DFT results

1. Pb2TiHfO6 in P4/mmm, P = 4 GPa: LDA+U (remark: doubtful) conduction-band effective mass 0.78 m_0
2. ordered W0.5Mo0.5O3 in P2_1/m: LDA conduction-band effective mass 0.48 m_0
3. PbZnSSe in R3m: PBEsol conduction-band effective mass 0.46 m_0
4. PbMg2SeTe2 in Imm2: BLYP+D3 (remark: doubtful) conduction-band effective mass 0.87 m_0
5. Pb2SnTiO6 in P4mm: AM05 conduction-band effective mass 0.51 m_0
6. NaBiTi2O6 in P4/mmm: PBEsol (remark: doubtful) conduction-band effective mass 0.67 m_0
7. β-germanium nitride, uniaxial [0001] strain of +0.8%: PBE conduction-band effective mass 0.23 m_0
8. ordered Cd0.5Zn0.5S in P-6m2: LDA (remark: doubtful) conduction-band effective mass 3.11 m_0
9. Bi3InS3Se3 in R3m: r²SCAN+D4 conduction-band effective mass 0.19 m_0
10. HgS (mercury sulfide) in P3_221: GLLB-SC conduction-band effective mass 0.63 m_0 [measured: HgS (β, F-43m): electron mass = 0.028 m_e]
11. zinc-blende indium phosphide: PBE+D4 conduction-band effective mass 0.05 m_0 [measured: electron mass = 0.075 m_e (300 K)]
12. Y3BiO4Se2 in Amm2, (010) plane strained biaxially by +1%: PBE conduction-band effective mass 0.96 m_0
13. Cs2Sn2Cl3Br3 in Pmm2: optB88-vdW conduction-band effective mass 0.24 m_0
14. SnZnTe2, two-dimensional crystal, isotropic in-plane strain of +1.5%: PBE conduction-band effective mass 0.14 m_0
15. SnSc2Te4 in R-3m: LDA (VWN) (remark: doubtful: the gap is so narrow that the bands may be inverted) conduction-band effective mass 0.95 m_0
16. SnGe2Si2 in Cm: optB86b-vdW (remark: doubtful: the gap is so narrow that the bands may be inverted) conduction-band effective mass 0.14 m_0